Simulation summary

We ran r2SCAN+D4 on 2H-MoTe2 (P63/mmc) and found that its computed Kane parameter Ep for the transition across the lowest direct bandgap is 1.43 eV.
When KPZn (#194) is calculated with r2SCAN+rVV10, the computed Kane parameter Ep for the transition across the lowest direct bandgap is 4.64 eV.
When As₂Ba₂O₂Zn₃ (#139) is calculated with r2SCAN meta-GGA, the computed Kane parameter Ep for the transition across the lowest direct bandgap is 1.86 eV and the computed energy of the absorption threshold above the fundamental gap is 0.41 eV.
We ran r2SCAN+rVV10 on ordered In₀.₂₅Ga₀.₇₅Se (#160) (gap: HSE06, wavelength: 589, thickness: 500) and found that its computed Kane parameter Ep for the transition across the lowest direct bandgap is 2.73 eV.
When AgLiSn₂Te₃ (#160) (gap: HSE06, wavelength: 589, thickness: 500) is calculated with r2SCAN+rVV10, the computed Kane parameter Ep for the transition across the lowest direct bandgap is 0.37 eV.
We ran r2SCAN+rVV10 on Al₂AsGaSe₃ (#25) and found that its computed Kane parameter Ep for the transition across the lowest direct bandgap is 0.41 eV.
When F₆HgSn (#148) is calculated with r2SCAN meta-GGA, the computed Kane parameter Ep for the transition across the lowest direct bandgap is 0.00 eV.
We ran r2SCAN+rVV10 on O₂Sb₂Se₃Sr₂ (#15) and found that its computed Kane parameter Ep for the transition across the lowest direct bandgap is 1.58 eV.
When Li2TcN3 (Cmc21) is calculated with r2SCAN meta-GGA, the computed Kane parameter Ep for the transition across the lowest direct bandgap is 0.21 eV.
We ran r2SCAN meta-GGA on ClGeI (#11) (gap: HSE06, wavelength: 589, thickness: 500) and found that its computed Kane parameter Ep for the transition across the lowest direct bandgap is 1.95 eV.
We ran r2SCAN+rVV10 on vacancy-ordered double perovskite Cs₂I₆Te and found that its computed Kane parameter Ep for the transition across the lowest direct bandgap is 4.87 eV and its computed energy of the absorption threshold above the fundamental gap is 0.34 eV.
When F₆Hg₃Sn (#148) is calculated with r2SCAN+rVV10, the computed Kane parameter Ep for the transition across the lowest direct bandgap is 3.99 eV.
We ran r2SCAN meta-GGA on GaNaO₅Zn₃ (#1) (gap: HSE06, wavelength: 589, thickness: 500) and found that its computed Kane parameter Ep for the transition across the lowest direct bandgap is 1.64 eV.
When KBeB3C2 (P212121) is calculated with r2SCAN+rVV10, the computed Kane parameter Ep for the transition across the lowest direct bandgap is 0.00 eV.
We ran r2SCAN+rVV10 on Cs₂S₅Sn₂ (#215) (gap: G0W0, wavelength: 589, thickness: 500) and found that its computed Kane parameter Ep for the transition across the lowest direct bandgap is 0.00 eV.
We ran r2SCAN+rVV10 on Ag₃CsS₂ (#12) and found that its computed Kane parameter Ep for the transition across the lowest direct bandgap is 0.69 eV.
When SiTe₃Zn (#20) is calculated with r2SCAN+rVV10, the computed Kane parameter Ep for the transition across the lowest direct bandgap is 0.00 eV and the computed energy of the absorption threshold above the fundamental gap is 0.77 eV.
When Cs₂Ge₂S₅ (#15) is calculated with r2SCAN+rVV10, the computed Kane parameter Ep for the transition across the lowest direct bandgap is 0.00 eV.
We ran r2SCAN meta-GGA on Sb2O2ICl (C2/m) and found that its computed Kane parameter Ep for the transition across the lowest direct bandgap is 0.00 eV.
When O₄SnW (#14) (gap: G0W0, wavelength: 589, thickness: 500) is calculated with r2SCAN meta-GGA, the computed Kane parameter Ep for the transition across the lowest direct bandgap is 0.21 eV.
We ran r2SCAN+rVV10 on CsI₃Si (#160) and found that its computed Kane parameter Ep for the transition across the lowest direct bandgap is 3.00 eV.
When BiCs₂H (#62) is calculated with r2SCAN meta-GGA, the computed Kane parameter Ep for the transition across the lowest direct bandgap is 0.00 eV and the computed energy of the absorption threshold above the fundamental gap is 0.27 eV.
We ran r2SCAN meta-GGA on CaMgGe (P4/nmm) (gap: HSE06, wavelength: 1064, thickness: 500) and found that its computed Kane parameter Ep for the transition across the lowest direct bandgap is 0.00 eV.
When Cl₄SrTl₂ (#139) (gap: HSE06, wavelength: 589, thickness: 500) is calculated with r2SCAN+rVV10, the computed Kane parameter Ep for the transition across the lowest direct bandgap is 0.60 eV.